Crystal & Space group & Functional & Remark & Result \\
\hline
Hf4RhIn & P4/mmm & r²SCAN & - & Fermi-level density of states 0.57 per eV per atom \\
Pd$_{2}$PtGa$_{2}$ & Cmc2$_{1}$ & r²SCAN & - & distance between the nearest palladium and gallium atoms 2.53 Å; distance between the nearest platinum and gallium atoms 2.55 Å \\
CrFe$_{5}$Ir$_{6}$ & Immm & r²SCAN & - & modulus of rigidity 119 GPa; E 307 GPa; Poisson coefficient 0.29; ρ$_{calc}$ 15.3 g/cm3; B 248 GPa; universal anisotropy index A^U 1.2 \\
BaAg$_{2}$AuZn & Imm2 & r²SCAN & - & second-order elastic constant C$_{44}$ 11.7 GPa; second-order elastic constant C$_{55}$ 10.1 GPa; second-order elastic constant C$_{66}$ 6.5 GPa \\
Ca$_{2}$RhPdN & P4/mmm & r²SCAN & - & mean Bader basin volume V$_{Bader}$ of Ca 13.1 Å³; mean Bader basin volume V$_{Bader}$ of Rh 22.9 Å³; mean Bader basin volume V$_{Bader}$ of Pd 31.0 Å³; mean Bader basin volume V$_{Bader}$ of N 12.3 Å³ \\
SmHoNCl$_{3}$ & C2/m & r²SCAN+rVV10 & 4f levels left out & convex hull distance ΔE$_{hull}$ 10 meV/atom; ρ$_{calc}$ 5.32 g/cm3 \\
Li$_{2}$AgTcCl$_{8}$ & C2/m & r²SCAN & - & electron DOS effective mass 3.4 m0; conduction band effective density of states N$_{c}$ at 300 K 1.5e+20 per cm³; energy separation to the next conduction band of the same spin 0.88 eV; hole effective mass m$_{p}$* 0.47 m0; effective hole mass for density of states calculations 1.7 m0; valence band effective density of states N$_{v}$ at 300 K 5.5e+19 per cm³ \\
Y$_{6}$RhPd$_{2}$ & P2$_{1}$/c & r²SCAN & - & mean Bader basin volume V$_{Bader}$ of Y 22.1 Å³; mean Bader basin volume V$_{Bader}$ of Rh 33.7 Å³; mean Bader basin volume V$_{Bader}$ of Pd 38.2 Å³ \\
Li$_{2}$ScIrO$_{6}$ & P2$_{1}$/c & r²SCAN & - & electric field gradient V$_{zz}$ at Li -0.11 ×10²¹ V/m²; electric field gradient asymmetry η at the lithium nucleus 0.58; Li quadrupolar coupling constant C$_{Q}$ (absolute value) 0.103 MHz; highest ν$_{NQR}$(Li) 0.054 MHz; electric field gradient V$_{zz}$ at Sc 1.82 ×10²¹ V/m²; electric field gradient asymmetry η at the scandium nucleus 0.56 \\
ordered Zr$_{0.5}$Ti$_{2.5}$Ru$_{2}$ & P4/mmm & r²SCAN & - & zirconium 4d density of states at the Fermi energy per eV per zirconium atom 0.74; titanium 3d density of states at the Fermi energy per eV per titanium atom 0.43; ruthenium 4d density of states at the Fermi energy per eV per ruthenium atom 0.12 \\
TlRuOsO6 & Ima2 & r²SCAN & - & ΔE$_{f}$ -1.06 eV atom⁻¹ \\
Gd$_{3}$VO$_{5}$(OH)$_{3}$ & P2$_{1}$/m & r²SCAN+U & - & calculated direct band gap 1.99 eV \\
KTaCl$_{6}$ & C2/c & r²SCAN+rVV10 & - & convex hull distance ΔE$_{hull}$ 0.0 meV/atom; cohesive energy per atom 4.01 eV atom⁻¹; ρ$_{calc}$ 3.46 g/cm3; formation energy with SOC -1.864 eV atom⁻¹ \\
La$_{8}$GeSe$_{4}$S$_{3}$ & R-3m & HSE & - & calculated band gap 0.00 eV \\
RbLiCeCl$_{6}$ & P-31c & r²SCAN+rVV10 & - & electric field gradient V$_{zz}$ at Rb -1.84 ×10²¹ V/m²; electric field gradient asymmetry η at the rubidium nucleus 0.00; Rb quadrupolar coupling constant C$_{Q}$ (absolute value) 5.95 MHz; highest ν$_{NQR}$(Rb) 2.98 MHz; electric field gradient V$_{zz}$ at Li -0.015 ×10²¹ V/m²; electric field gradient asymmetry η at the lithium nucleus 0.00 \\
KHgSbBr$_{6}$ & P312 & r²SCAN + SOC & - & bandgap (r2SCAN, SOC included) 2.19 eV \\